[HSE06] zinc-blende InP (space group F-43m), Ti substituting for In, 1 in 16 (remark: doubtful): theoretical widest gap near the Fermi level = 0.804 eV; vs experiment: undoped InP (zincblende, F-43m): band gap 1.34 eV (300 K)
[HSE06] Na2Ba2UO2S4 (space group P-1), Cd on the Na site, 25% Cd-doped (remark: doubtful): theoretical widest gap near the Fermi level = 1.920 eV
[HSE06] TlIn4I5 (space group C2/m), Pb on the In site (site 2 of 2), 1 of 12 replaced: theoretical widest gap near the Fermi level = 1.389 eV, theoretical gap between filled and empty levels = 0.000 eV
[rSCAN] zinc-blende ZnO, H on the O site, 25% H-doped: theoretical widest gap near the Fermi level = 2.571 eV, theoretical gap between filled and empty levels = 0.000 eV; vs experiment: undoped ZnO (zinc blende, F-43m): band gap 3.27 eV